Simulation summary

Compound & System & Functional & Remark & E$_{coads}$ of both molecules before reaction (negative if bound) [eV] & net reaction energy including product desorption, relative to the separated reactants [eV] & ΔE (separated reactants → separated products, best site) [eV] & ΔE from separated reactants to adsorbed products, prior to desorption [eV] \\
\hline
α-cristobalite SiO$_{2}$(101) with a single-silanol density of 4.9 × 10^14 cm⁻² & etch step (*O)3SiF + HF(g) + HF(g) → (*O)2SiF2 + *OH + HF(g) (HF breaking the Si-O back bond, with a second HF as the proton's relay), 1.63 nm² cell & ωB97M-V//r2SCAN+rVV10 & not checked against measurements & -1.14 & 0.12 & -0.42 & -0.25 \\